Computed values

Compound, System, Method, Remark, C_Q(¹⁷O) [MHz]
InGaZnO4 (amorphous), "O atom (bonded to 2 In and 1 Ga; 3.65 Å from the defect) at interstitial H (charge +1; as a hydroxyl; nearest metals In at 2.3 Å, Ga at 2.4 Å, In at 2.5 Å, Ga at 2.6 Å and Ga at 2.9 Å)", LAK on r²SCAN geometries, such values missed their lab check; a learned potential made the glass, 3.74